Simulation summary

According to SevenNet-0 (machine-learned potential), NaRhF6 (R-3) (-2.4% biaxial strain in the (0001) plane, other dimensions held) (remark: doubtful: it relaxed to a cell whose proportions differ from the given one's by over 8%) has an energy relative to the unstrained cell of 0.874 meV/atom and a mean in-plane stress, positive in tension of -0.310 GPa.
At the PET-MAD-S 1.6 (machine-learned potential) level, ZrTaNb4N6 (P-6m2) shows an elastic constant C44 of 171.9 GPa, a Poisson's ratio (Hill average) of 0.203, a longitudinal speed of sound in a polycrystal of 7.226 km/s, a transverse speed of sound in a polycrystal of 4.409 km/s and an elastic Debye temperature of 654.2 K.